First-principles data

optB88-vdW//r²SCAN+rVV10 run on amorphous HfO₂ with 6.7 OH/nm², reaction O-[C3H9Si]* + Ru(EtCp)2 → O-Ru(EtCp)* + [C3H9Si]EtCp (Ru(EtCp)2 = bis(ethylcyclopentadienyl)ruthenium) at a full inhibitor layer of (dimethylamino)trimethylsilane (bound by SiMe3(NMe2) + H* → SiC3H9* + C2H7N; 2.5 per nm²), less one molecule per cell,, simulation cell cross-section 1.19 nm² (remark: not checked against measurements; one patch of a glass that a learned potential made) finished: adsorbed-product state energy with respect to the isolated reactants = 2.42 eV, energy of the separated products relative to the separated reactants = 3.09 eV
r²SCAN+rVV10 run on amorphous SiOCN with 11% H (modelled as Si40O40N18C10H14), one Cl2 molecule (remark: not checked against measurements; the glass is a bond-switching model; for the intact gas, which may also react with the glass; may be too low, as a cell with no path isn't counted) finished: median activation energy of permeability for 2 model cells (peak of the lowest-barrier path across the glass, gas-phase reference) = 0.41 eV, ZPVE-corrected permeation energy barrier (top of the easiest percolation path through the glass, free gas taken as zero, median over 2 cells) = 0.44 eV, diffusion energy barrier ΔE_diff (top of the easiest pathway through the glass, with the lowest-energy site as zero), median value for 2 cells = 0.97 eV, ZPVE-corrected diffusion energy barrier (top of the easiest percolation path through the glass, lowest-energy site taken as zero, median over 2 cells) = 0.98 eV